Calculated properties

| compound | space group | case | method | remark | result |
|---|---|---|---|---|---|
| ordered In₀.₅Al₀.₅Se | C2/c, #15 | (001) facet, film 12.3 angstroms in thickness | r²SCAN | - | surface energy 0.46 J/m2 |
| ordered Ba₀.₅Sr₀.₃₇₅Ca₀.₁₂₅Te | R3̄m, #166 | - | vdW-DF | doubtful: it includes the strain energy of another functional's geometry | formation energy -1.98 eV/atom |
| Zr₂FeIn | - | slab model of the (110) surface, thickness ≈ 9 Å, indices referred to the ordered cell, Sn substituted for the outermost In | r²SCAN | - | density of states within about 0.2 eV of the Fermi level 0.601 states/eV per atom |
| Ba₂PbBr₃I₃ | P6̄2m, #189 | - | DFT-LDA | doubtful: it includes the strain energy of another functional's geometry | energy of mixing from BaBrI and PbBrI in the P-62m structure 9.709 meV/atom |
| Cu2TeBr6 | R-3 | - | rVV10 | - | electron effective mass 0.47 m_e |
| NbIrIn | P6̄2m, #189 | (101̄0) facet, film 6.7 angstroms in thickness | HSE | doubtful: it includes the strain energy of another functional's geometry | surface energy 2.32 J/m2 |
| AuBi | Fddd, #70 | (001) facet, film 11.6 angstroms in thickness | PET-MAD-S 1.6 (machine-learned potential) | - | surface energy 0.34 J/m2 |
| A15 triniobium aluminide | Pm3̄n, #223 | Ag substituting for Nb (Ag_Nb), substitution level 1/24 | HSE | - | density of states within about 0.4 eV of the Fermi level 0.742 states/eV per atom |